At the PBE0-D3(BJ) on r2SCAN+rVV10 geometries level, one H2O molecule in LaAlO3 glass (lowest-energy site in one cell, centered 2.26 Å from the nearest atom of the pristine glass, shortest contact H–O 1.44 Å) (remark: not checked against measurements; a learned potential made the glass; for the intact gas, which may also react with the glass; a lower site may be missing) shows an E_sol (vs. free gas, < 0 if bound) of -0.64 eV. At the r2SCAN ΔSCF on r2SCAN+rVV10 geometries level, a Cl atom (bonded to 3 Ru of the surface; one of 2 alike) of reacted WCl6 (split into Cl4W (on O and Ru) and 2 × Cl (on Ru)) on (2×2)-O_hcp/Ru(0001) at θ_O = 0.25 (adsorption density 0.99 nm⁻²) (remark: its lab check passed, but had no case like this; other products may be lower) shows an E_B(Cl 2p3/2) (E_F = 0, calibrated to one experimental line) of 198.34 eV. At the r2SCAN on HSE06 geometries level, vanadium on the titanium site in anatase (TiO2) (charge 0, spin 1/2, about Cs symmetry, nucleus: V with 6 O at 1.77 to 2.08 Å, part of the defect and with the most spin) (remark: not checked against measurements) shows a quadrupole coupling constant e²qQ/h for ⁵¹V of -5.18 MHz. At the LDA level, layered hexagonal (held flat) AlN with Be on 4.17% of the cation sites and Sn on 4.17% of the cation sites (stress-free, one quasi-random Al44Be2Sn2N48 cell) (remark: not checked against measurements) shows an energy referenced to the wurtzite polymorph of 212.6 meV per formula unit. According to DD-r2SCAN, yttrium on the zirconium site adjacent to the oxygen vacancy in m-ZrO2 (lowest-energy configuration for each charge state) (remark: its two charges lie on unlike sites or axes; not checked against measurements) has a (+/0) level relative to the valence band maximum of 4.20 eV, a dε(+1/0)/dP, referenced to the VBM of 0 meV/GPa and a pressure derivative of the (+1/0) level depth below the conduction-band minimum of 2 meV/GPa. At the r2SCAN level, diffusion of Mg along the Σ3 (112) symmetric tilt grain boundary with a [1-10] tilt axis in bcc Mo (remark: this method missed its lab check) shows an E_seg relative to the most stable bulk Mo site (negative = bound) of -0.02 eV. According to r2SCAN on HSE06 geometries, calcium on the hafnium site adjacent to nitrogen on the oxygen site in monoclinic HfO2 in P21/c, monoclinic (charge +2, spin 1/2, on the O site with 3 Hf at a mean 2.08 Å, about C1 symmetry, nucleus: Hf with 7 O at 2.05 to 2.22 Å and 1 N at 2.60 Å, 2.6 Å from the atom with the most spin) (remark: the isotropic part lacks core polarization) has a Hf-177 isotropic HFCC of -2.22 MHz and a ¹⁷⁷Hf dipolar HFC A_dip (A∥ = A_iso + 2A_dip) of 1.88 MHz. At the HSE06 level, a Ge3≡Ge• dangling bond near the GeO2/Ge(110) interface (Ge side of interface 2, d = 0.7 Å) (remark: one site in one model; this method failed its lab check on Si and SiC) shows an effective Hubbard correlation energy U of the defect at charge 0 of 0.38 eV. At the ωB97M-V/SMD//B3LYP-D4 level, the second intermediate in the aqueous cleavage of the Si-O bond of Si(OH)3-OSi(OH)2F (a cluster model of SiO2) by water (3 further explicit waters, in pure water, associative path; at this point: adduct) shows a WBI of the Si–O bond to the leaving group of 0.53, an IAO atomic charge at the Si centre of 1.88 e and an IAO atomic charge on the departing O atom of -1.04 e. At the PBEsol on HSE06 geometries level, Os on Si's site in beta-Si3N4 in P63/m (charge +1, spin 1/2, about Cs symmetry, nucleus: Si with 4 N at 1.73 Å, 5.36 Å from the atom with the most spin, mean of 2 alike) shows a Voronoi spin population of the atom of 0.002 electrons. At the HSE06 on r2SCAN+rVV10 geometries level, 2H-phase WSe2 (P63/mmc) with 6.25% substitution of F for Se (dopant density 2.0×10²¹ cm⁻³) (3D bulk layered phase, charge-neutral ordered dopants, undoped r2SCAN+rVV10 cell, dopant site with only a mirror plane (m), no spin-orbit) (remark: not checked against measurements) shows a calculated E_C − E_V of the undoped host of 1.496 eV. At the DD-RSH-CAM level, lithium on the gallium site in monoclinic ordered Ga0.125Al0.875N in Cm, monoclinic (alloy with ordered site occupancies) shows a (3+/+) level relative to the valence band maximum of 0.56 eV, a (3+/+) level's depth below the conduction band minimum of 5.43 eV, a (+/0) level relative to the valence band maximum of 1.05 eV, a (+/0) level's depth below the conduction band minimum of 4.94 eV, a (0/-) level relative to the valence band maximum of 1.71 eV and a (0/-) level's depth below the conduction band minimum of 4.28 eV. According to r2SCAN, Zr on Si's site at the 30° Shockley partial in Si in Fd-3m (Burgers vector 1/6⟨112⟩, line along ⟨110⟩, glide plane (111), core structure: glide set, with its core atoms paired along the line, one defect per 15.4 Å of line) (remark: this method missed its lab check) has a defect–dislocation binding energy at E_F = E_V + 0.14 eV, positive for attraction of 1.14 eV and a defect–dislocation binding energy at E_F = E_V + 0.73 eV, positive for attraction of 1.14 eV. According to binary-encounter-Bethe (BEB) theory on G0W0 levels//ωB97X-D3(BJ), gaseous Ir(iPr-amd)(CO)2 (name: dicarbonyl(N,N'-diisopropylacetamidinato)iridium) (remark: not checked against measurements) has an electron-impact TICS at 8 eV of 0.115 Å², an electron-impact TICS at 10 eV of 1.14 Å², an electron-impact TICS at 12 eV of 2.73 Å², an electron-impact TICS at 15 eV of 6.39 Å², an electron-impact TICS at 20 eV of 14.9 Å² and an electron-impact TICS at 30 eV of 27.4 Å². According to r2SCAN, an O atom (bonded to 3 In and 1 Zn; 2.69 Å from the defect) at interstitial H (charge -1; as a hydroxyl; nearest metals Zn at 2.6 Å, Ga at 2.7 Å, In at 2.7 Å, In at 2.7 Å and Zn at 3.1 Å) in amorphous oxide with a metal composition of In:Ga:Zn = 2:1:1 (remark: not checked against measurements; a learned potential made the glass; it may ionize in a larger cell; metals trap two of the electrons, and in HSE06 such forms are almost never as stable as charge +1; without the cell's charged background, about 0.2 eV higher per unit of positive charge; with the core hole its sign may differ) has an initial-state contribution to the O 1s binding energy shift from the average over O atoms in the defect-free film of -0.33 eV and an O 1s binding energy shift without final-state effects, relative to the same atom in the absence of the defect of -0.13 eV. At the DD-RSH-CAM level, scandium on the magnesium site in tetragonal ordered Mg0.5Zn0.5Se in P-4m2, tetragonal (alloy with ordered site occupancies) (remark: a further charge may be stable; this method missed its lab check) shows a highest stable charge state of 1 e and a lowest stable charge state of 0.00 e.